Formula & Space group & System & Method & Surface energy [J/m2] \\
\hline
orthorhombic Sr4SnSe2S3 & Imm2 & (010)-oriented surface & DFT (r2SCAN) & 0.34 \\